Computed values

We ran r²SCAN+rVV10 on As at the Si position in TiRuSi [Pnma, no. 62] (1/8 substitution) and found that its density of states within about 0.4 eV of the Fermi level is 0.473 states/eV per atom.
We ran PBEsol on CuAl2-type In2Cu and found that its density of states within about 0.4 eV of the Fermi level is 0.363 states/eV per atom.
We ran HSE06 on Se at the B position in ditungsten boride [I4/mcm, no. 140] (1/8 substitution) and found that its density of states within about 0.4 eV of the Fermi level is 0.422 states/eV per atom.
We ran HSE06 on a neutral Sc-site vacancy in Sc2CoAl3 [P6_3/mmc, no. 194] (periodic cell with 36 atoms) and found that its density of states within about 0.4 eV of the Fermi level is 0.391 states/eV per atom.
We ran HSE06+D3(BJ) on Pb substituting for Zr (site 1 of 3) in Zr5P2Se4 [C2/m] (1 in 15) and found that its density of states within about 0.4 eV of the Fermi level is 0.323 states/eV per atom.
When a neutral Sc-site vacancy in ScPd5S [P4/mmm, no. 123] (periodic cell with 28 atoms) is calculated with LDA (VWN), the density of states within about 0.4 eV of the Fermi level is 0.445 states/eV per atom.
We ran PBEsol on Sr at the La position in Mg2LaAg [F-43m, no. 216] (1/8 substitution) and found that its density of states within about 0.4 eV of the Fermi level is 0.616 states/eV per atom.
When Ge at the Al position (14-fold site) in V2Al3 [C2/m, no. 12] (doped with 11.1% germanium) is calculated with LDA (remark: doubtful: the average over energy may be far from the value at the Fermi level itself, and can even change the other way), the density of states within about 0.4 eV of the Fermi level is 0.514 states/eV per atom.
We ran PBEsol+U on NbMoO5 [P4/nmm, no. 129] and found that its density of states within about 0.4 eV of the Fermi level is 0.302 states/eV per atom.
When Zr3In [I4/mmm, no. 139] is calculated with SG4, the density of states within about 0.4 eV of the Fermi level is 0.976 states/eV per atom.
When V2Pt3 [I4/mmm, no. 139] is calculated with HSE06, the density of states within about 0.4 eV of the Fermi level is 0.526 states/eV per atom.
We ran mBEEF on a neutral Sr vacancy (site 3 of 3) in Sr7Au3 [P63mc] (40-atom cell) and found that its density of states within about 0.4 eV of the Fermi level is 0.758 states/eV per atom.